BaFeSO₆ (#149) / SevenNet-l3i5 (machine-learned potential) / B0: 95 GPa
Ca3ZnN2O (P4/mmm) / WC / hole effective mass (harmonic mean over directions): 0.668 m0